According to optB86b-vdW, GaIn<sub>4</sub>As<sub>4</sub>P [Imm2, orthorhombic] (remark: doubtful: it includes the strain energy of another functional's geometry) has a Ga<sub>5</sub>As<sub>4</sub>P–In<sub>5</sub>As<sub>4</sub>P mixing energy (Imm2 endmembers as reference) of 13.78 meV atom⁻¹.